Calculated properties

Task: estimate the HSE06 ΔSCF on r²SCAN+rVV10 geometries result for a surface O atom (bonded to Al, and to Si of the adsorbate; level with the adsorbate-free surface's top heavy atom) beside the adsorbed product of the step O-H* + SiH3(NiPr2) → O-SiH3* + HNiPr2 on OH/H-terminated AlN(10-10) (one OH on each top-layer Al, one H on each top-layer N) (at a coverage of 1.08/nm²) (remark: its lab check passed, but had no case like this; the surface is metastable, as it has a lower form; the product may have lower forms).
Answer: core-level O 1s binding energy (from the vacuum level of the adsorbate-free surface, calibrated to one measured line) 536.01 eV

Task: estimate the r²SCAN molecular dynamics result for one impact of a neutral 50 eV Ar atom on TMS-capped α-cristobalite SiO2(101) with 2.4 nm⁻² OSi(CH3)3 and 2.4 nm⁻² OH (incident along the normal, on a line that passes 1.79 Å from H 0.4 Å above the top and 1.19 Å from H 0.1 Å below the top, slab at 0 K) (remark: the slab is thin for this impact; one trajectory, not a mean).
Answer: kinetic energy of the atoms that stay (at the run's end, after 435 fs) 6.35 eV, gain in potential energy (at the run's end, after 435 fs) 15.87 eV and energy carried off by the damping that stands for the surrounding solid (at the run's end, after 435 fs) 28.43 eV

Q: What does ωB97X-D3(BJ) give for the ligand-exchange reaction SiH(CH3)2(N(CH3)2) + SiH4 → SiH2(CH3)(N(CH3)2) + SiH3CH3 in the gas phase?
A: The activation entropy at 298 K and 1 bar (from separated reactants, singlet path) is -171.4 J/(mol K) and the zero-point contribution to the activation enthalpy (from separated reactants, singlet path) is 14.4 kJ/mol.

Q: What does TASK give for B on Si's site near the interface of HfO2 on Si(001) (3.1 Å into the Si from interface 1, the upper (001) face of Si against HfO2) (remark: one site in one model; shallow levels aren't counted)?
A: The stable charge across the gap of Si is -1 e.

Q: What does HSE06 give for an N vacancy with added 2 H near the interface of Si3N4 on the polar faces of Al0.25Ga0.75N (1.4 Å into the Al0.25Ga0.75N from interface 1, the metal face, (0001), of Al0.25Ga0.75N against Si3N4) (remark: one site in one model; the passivant doesn't stay bonded at the defect; its depth differs with its charge; this method missed its lab check)?
A: The isotropic Ga-69 hyperfine coupling of the atom with the most spin (charge state +2) is 2041.8 MHz.

Task: estimate the r2SCAN result for YCoGe2 (Cmcm) (remark: not checked against measurements).
Answer: Fermi surface area summed over both spins 22.6 Å⁻², mean Fermi velocity 5.98 ×10⁵ m/s and density of states at the Fermi level 0.422 states/(eV atom)

Task: estimate the HSE06 + transition-state theory with a kT/h prefactor result for a silicon dangling bond back-bonded to three O atoms near the interface of nitrided SiO2 on Si0.75Ge0.25(110) strained to the Si lattice (6.1 Å into the amorphous SiO2 from interface 1, total charge 0, reaction: Si• + HF → Si-F + H) (remark: one path at one site in one model; the released atom ends up bonded, not free; the reactants have a lower arrangement; not checked against measurements).
Answer: log10 of the zero-point-corrected forward rate per second (at 125 °C) 3.0 and log10 of the zero-point-corrected forward rate per second (at 400 °C) 7.3

Task: estimate the harmonic transition-state theory on RPBE//rev-vdW-DF2 result for the reaction Rh(C2H4)2(acac)* → Rh(C2H4)(acac)* + C2H4* on Rh(111) precovered with 10.2 Si per nm² (1.57 nm² cell, acac: acetylacetonate) (remark: no saddle was found on the path; may be too fast, as any rise to the separated fragments isn't counted; further bonds break past the saddle).
Answer: log10 of the reaction probability per collision from the gas (300 °C) 0.0

Task: estimate the r2SCAN result for a Zn atom (bonded to 4 O; to 5 O without the defect; 3.80 Å from the defect) at interstitial H (charge -1; as a hydroxyl; nearest metals Zn at 2.4 Å, Zn at 2.4 Å, In at 2.6 Å, In at 2.7 Å and Zn at 2.7 Å) in indium zinc oxide (amorphous, 1 In per 2 Zn) (remark: such values missed their lab check; a learned potential made the glass; it may ionize in a larger cell; metals trap two of the electrons, and in HSE06 such forms are almost never as stable as charge +1; includes a lasting rearrangement of the glass).
Answer: quadrupole coupling C_Q of ⁶⁷Zn 23.6 MHz and field-gradient asymmetry η 0.69

Q: What does HSE06 ΔSCF on r²SCAN+rVV10 geometries give for a surface Zn atom (bonded to 4 O; 1.3 Å below the adsorbate-free surface's top heavy atom; Zn-O 1.96 to 2.02 Å; one of 2 alike) beside the adsorbed product of the step O-H* + O-GaMe2* → (O)2GaMe* + CH4 (earlier: GaMe3 binds at O-H and loses Me as CH4) on hydroxylated wurtzite ZnO(0001) (5.6 bridging OH/nm²) (at a coverage of 0.92/nm²) (remark: its lab check passed, but had no case like this; the slab has an unscreened polarization field; the slab's own field lowers the top's lines by roughly 0.2 eV against the substrate's; the product may have lower forms)?
A: The core-level Zn 2p3/2 binding-energy shift (relative to the substrate's own line) is -0.12 eV.

Q: What does r²SCAN ΔSCF on HSE06 geometries give for a Si atom (bonded to 3 O at 1.62 to 1.63 Å and 1 Si at 2.44 Å; 1.2 Å from the defect's centre; 5.6 Å into the amorphous SiO2 from the interface) at an O vacancy (charge 0; 4.8 Å into the amorphous SiO2 from the interface) in a stack of a-Al2O3/a-SiO2 stack (remark: atoms' shifts narrowly missed their lab check; one small model of the interface; the frozen core made Si's shifts 12% too large in test molecules)?
A: The core-level Si 2p binding-energy shift (relative to the mean line inside the amorphous SiO2 without the defect) is -0.59 eV.

Task: estimate the harmonic transition-state theory on r²SCAN+rVV10//rev-vdW-DF2 result for the reaction AlH(CH3)2* + CuCl* → AlH(CH3)2Cl* + Cu* on Al/Cu-terminated θ-CuAl2(101) (remark: the same calculation in rev-vdW-DF2 missed its lab check on barriers; a bond is so stretched that an adsorbate may be little more than its pieces; further bonds break past the saddle).
Answer: log10 of the backward rate constant in s⁻¹ (300 °C, per site at unit coverages) 8.1

Q: What does rev-vdW-DF2 with spin-orbit coupling give for AbC AcB-stacked antiparallel bilayer PbCl2 of CdI2 type (anion positions in capital letters, lowest atomic plane first) (remark: not checked against measurements)?
A: The mean electrostatic potential at the upper layer's atoms minus the lower's is -78.6 mV.

Q: What does HSE06 ΔSCF on r²SCAN+rVV10 geometries give for a C atom (bonded to 3 H and Si; one of 3 alike) of intact adsorbed SiHMe3 on bare Si0.5Ge0.5(100) slab with surface dimers buckled in a p(2 × 2) pattern (at a coverage of 0.82/nm²) (remark: not checked against measurements; one random arrangement of the alloy)?
A: The core-level C 1s binding-energy shift (relative to C bonded to 3 H and Si in gaseous SiHMe3) is -0.48 eV.

Q: What does r²SCAN+rVV10 give for the reaction B-O + HBr → B-Br + H-O of one molecule with one B-O bond in B- and P-doped silica glass with B:P:Si = 3:2:14 (simulated as Si28B6P4O75) (one typical scissile bond of 1.35 Å, first coordination shell of the attacked B: 3 O, of the leaving O: 1 B and 1 Si subtending 142°) (remark: the glass is a bond-switching model)?
A: The zero-point correction to the energy of the molecule beside the bond before it reacts (relative to the free gas and the empty glass) is 0.06 eV and the zero-point correction to the reaction energy (from the free gas and the empty glass) is 0.13 eV.

Q: What does LAK on r²SCAN geometries give for an O atom (bonded to 3 Ga; 2.92 Å from the defect) at an O vacancy holding one H (charge -1; as H on metal; the missing O was bonded to 1 In and 2 Ga; nearest metals Ga at 1.7 Å, In at 2.0 Å, Ga at 3.0 Å, Ga at 3.5 Å and Ga at 3.5 Å) in indium gallium oxide (amorphous, 1 In per 1 Ga) (remark: such values missed their lab check; a learned potential made the glass; it may ionize in a larger cell; metals trap two of the electrons, and in HSE06 such forms are almost never as stable as charge +1; includes a lasting rearrangement of the glass)?
A: The quadrupole coupling C_Q of ¹⁷O is 3.67 MHz.

Task: estimate the r²SCAN ΔSCF on r²SCAN+rVV10 geometries result for a Mo atom (bonded to O and 4 Cl, and to O of the surface) of intact adsorbed MoOCl4 on hydroxylated anatase TiO2(001) surface (4.7 terminal OH/nm²) (at a coverage of 0.78/nm²) (remark: not checked against measurements; the real surface's full reconstruction is left out; less sure for a transition metal in a compound).
Answer: initial-state part of the Mo 3d5/2 shift (relative to Mo bonded to O and 4 Cl in gaseous MoOCl4) -0.09 eV

Q: What does r2SCAN give for interstitial H (charge -1; with two electrons trapped on metals) in amorphous In-Ga-Zn-O (In:Ga:Zn = 1:4:1) (remark: not checked against measurements; a learned potential made the glass; without the cell's charged background, about 0.2 eV higher per unit of positive charge; with the core hole its sign may differ; some sites may ionize in a larger cell; some sites aren't minima in HSE06; most sites include a lasting rearrangement of the glass; most sites are probably less stable than at charge +1)?
A: The initial-state O 1s binding-energy shift (averaged over the O other than a hydroxyl's within 4 Å of the defect, relative to the same atoms without it, mean over 34 sites) is -0.09 eV, the initial-state O 1s binding-energy shift (averaged over the O other than a hydroxyl's within 4 Å of the defect, relative to the same atoms without it, lowest of 34 sites) is -0.37 eV and the initial-state O 1s binding-energy shift (averaged over the O other than a hydroxyl's within 4 Å of the defect, relative to the same atoms without it, highest of 34 sites) is 0.29 eV.

Q: What does ωB97M-V//ωB97X-D3(BJ) give for the vapor-phase ligand metathesis of HfHCl3 with BH3 giving HfH2Cl2 and BH2Cl (remark: not checked against measurements)?
A: The reaction enthalpy at 298 K is 109.2 kJ/mol, the Gibbs energy of reaction at 100 °C and 1 bar is 101.8 kJ/mol, the Gibbs energy of reaction at 200 °C and 1 bar is 99.5 kJ/mol, the Gibbs energy of reaction at 300 °C and 1 bar is 97.1 kJ/mol and the Gibbs energy of reaction at 400 °C and 1 bar is 94.6 kJ/mol.

Q: What does optB88-vdW//rev-vdW-DF2 give for CHOH on Ir(211) in the presence of preadsorbed Cp (1.6 × 10¹⁴ cm⁻²) (in-plane cell area 1.82 nm²) (remark: the same calculation in rev-vdW-DF2 missed its lab check on clean surfaces; the clean surface's cell may differ in width)?
A: The change in adsorption energy from the clean surface (positive if weaker) is -0.02 eV.

Q: What does LDA on r²SCAN+rVV10 geometries give for a freestanding (-111)-oriented monoclinic Hf0.5Zr0.5O2 (P21/c) thin film with a thickness of 6 cation layers (Hf and Zr in alternate planes, with 2 H2O taken up on each face, doped with 2 La for Hf and 1 O vacancy per 44 Å² cell, dopants in the outermost cation layer at the face with the higher vacuum level before doping) (remark: not checked against measurements; includes a lasting rearrangement of the host; sensitive to the arrangement of H)?
A: The change on doping in the vacuum-level step (face with the higher vacuum level before doping minus face with the lower vacuum level before doping) is -0.30 eV.

Task: estimate the ωB97M-V/SMD//B3LYP-D4 result for the Si(OH)-Si + NH2O⁻ reaction in water (Si–Si cleavage, (111)-like corner of the H-capped Si10 cage) (3 additional explicit water molecules, 1 M etchant, associative mechanism) (remark: this method missed its lab check).
Answer: Gibbs energy barrier at 25 °C (largest rise from the reactants or any minimum reached first) 38.7 kJ/mol and log10 of the Eyring rate per bond in s⁻¹ (25 °C, 1 mol/L of etchant) 6.0

Task: estimate the PBEsol result for F diffusion along the coincidence-site-lattice interface between Mo(110) and Ti-terminated TiN(111) (14:13 coincidence cell, rotation angle 0.8°, TiN strained by 0.2% and -2.7%) (remark: the same calculation in r2SCAN missed its lab check; an idealized interface).
Answer: energy of the substitutional F above the most stable state of F there 1.20 eV and energy of the interstitial F above the most stable state of F there 0.00 eV

Task: estimate the RPBE//rev-vdW-DF2 result for the reaction SiH3CH3* → CH3* + SiH3* on Si-terminated Mo3Si(110) precovered with 7.4 Br per nm² (1.35 nm² cell) (remark: the layer rearranges into a higher form than its reference, and a lower one may exist; an adsorbed state may be short-lived; the top lies below the separated reactants or products).
Answer: reverse activation barrier from the separately adsorbed products -0.08 eV